DFT results

Task: estimate the r2SCAN result for α-NbPd3 (biaxial ε∥ = +1.2%, (001) plane).
Answer: reflectance at 589 nm 54.01 %, refractive index at 589 nm 4.829, extinction coefficient at 589 nm 2.832, refractive index at 193 nm 0.928 and extinction coefficient at 193 nm 2.258

Q: What does r²SCAN+rVV10 give for Be2Zn5S7 (R3m, No. 160)?
A: The volume is 17.9 Å³ per atom.

Task: estimate the PET-MAD-S 1.6 (machine-learned potential) result for K2NiH4 (I4/mmm, No. 139).
Answer: volume 16.9 Å³ per atom

Task: estimate the MACE-MPA-0 (machine-learned potential) result for LiSc2BiO6 (R3, No. 146) (12% unlike-species pairs, R3 ordering).
Answer: elastic constant C44 29.91 GPa, highest zone-centre vibration of the computed cell 678.4 cm⁻¹, energy relative to the R3 order with 100% unlike pairs 48.81 meV/atom, Poisson's ratio (Hill average) 0.306, longitudinal speed of sound in a polycrystal 5.164 km/s and transverse speed of sound in a polycrystal 2.732 km/s

Q: What does HSE06 give for Ba2PtCu (R3m) (-2.25% biaxial strain in the (0001) plane)?
A: The volume is 36.5 Å³ per atom.

Q: What does HSE06 give for Na6CdS4 (P63mc) (remark: doubtful: it includes the strain energy of another functional's geometry)?
A: The formation energy is -1.09 eV per atom.

Task: estimate the PBEsol+DMFT result for Fe5Co4Ni (P4/m) (+4.5% shear strain between [100] and [001]).
Answer: largest lasting moment of a d shell in the paramagnet 2.318 μB and largest instantaneous moment of a d shell 2.616 μB

Q: What does HSE06 give for LiAgPbSe2 (P2/c)?
A: The formation energy is -0.62 eV per atom.